Calculated properties

Crystal, Symmetry, Method, Remark, Alloy formation enthalpy from the C2/c parent compounds LiNbO3 and NaNbO3 [meV/atom]
Na3LiNb4O12, C2, r²SCAN, doubtful: the cell and its end members may not have kept one structure, -4.363